DFT results

DFT-r2SCAN gives the (105) surface of Ti3NbTc4 [I4/mmm] a surface energy of 2.98 J m-2. r2SCAN+rVV10 predicts that Se10O19 [Pmc2_1, no. 26] has a ρ of 4.22 g/cm^3 and a cohesive energy (E_coh) of 3.50 eV per atom. DFT-r2SCAN gives SiB12C2 [Cm, no. 8] a ρ of 2.65 g/cm^3 and a cohesive energy (E_coh) of 6.35 eV per atom. DFT-HSE06 predicts that Al2TeO6 [P321, no. 150] has a computed min. direct gap of 5.07 eV and a computed Eg^SOC of 5.08 eV. DFT-r2SCAN gives L21 Mn2TiSi a ρ of 6.49 g/cm^3, a decomposition energy (negative if stable) of 90 meV/atom, a cohesive energy (E_coh) of 4.36 eV per atom and a total DOS at the Fermi energy of 0.64 per eV per atom. r2SCAN+rVV10 predicts that the (010) facet of SrSn2Se5 [Cmcm, no. 63] has a surface energy of 0.48 J m-2. r2SCAN+rVV10 gives KCu2AsS4 [I-42m, no. 121] a ρ of 3.74 g/cm^3, a decomposition energy (negative if stable) of 94 meV/atom and a cohesive energy (E_coh) of 3.53 eV per atom. r2SCAN+rVV10 gives the (11-2) facet of NiFeTh3N5 [C2/m, no. 12] a surface energy of 1.59 J m-2. DD-r2SCANH with spin-orbit coupling predicts that CdGaON [P-3m1, no. 164] has a DD-r²SCANH direct–fundamental gap difference Eg,dir − Eg of 0.10 eV. HSE06, as a correction to r2SCAN+rVV10 gives the (11-26) facet of paraelectric lithium niobate (remark: a learned potential puts a cut that couldn't be used 0.10 J/m² lower; the crystal distorts in a learned potential) an ionization potential from the HSE06 hybrid functional of 8.19 eV and a HSE06 electron affinity of 4.23 eV. When LiNbO3 (R3c) is measured, the electron affinity is 1.5 eV. DFT-r2SCAN gives the (0001) facet of Ru8B3 [P6_3/mmc, no. 194] a work function Φ of 4.55 eV. DFT-r2SCAN predicts that Sc3Co7B2 [R-3m] has an atomic volume of 11.9 Å³/atom.